With detailed balance with unit sticking on rev-vdW-DF2, we obtain for the HBr/Mo(110) adsorption system (remark: this method missed its lab check on binding energies) a log10(kd/s⁻¹) for desorption at 200 °C of 9.6, a log10(kd/s⁻¹) for desorption at 300 °C of 10.5 and a log10(kd/s⁻¹) for desorption at 400 °C of 11.1.
Calculations on cyclo[CH2CH2CH2CH2CH2] adsorbed on Si-terminated hexagonal MoSi2(10-11) with detailed balance with unit sticking on optB88-vdW//rev-vdW-DF2 (remark: the same calculation in rev-vdW-DF2 missed its lab check on binding energies) yield a log10(kd/s⁻¹) for desorption at 200 °C of 10.6, a log10(kd/s⁻¹) for desorption at 300 °C of 11.4 and a log10(kd/s⁻¹) for desorption at 400 °C of 12.0.
With detailed balance with unit sticking on r²SCAN+rVV10//rev-vdW-DF2, we obtain for the RuO2/Ru(10-11) adsorption system (remark: the same calculation in rev-vdW-DF2 missed its lab check on binding energies) a log10(kd/s⁻¹) for desorption at 200 °C of -53.5, a log10(kd/s⁻¹) for desorption at 300 °C of -41.0 and a log10(kd/s⁻¹) for desorption at 400 °C of -32.3.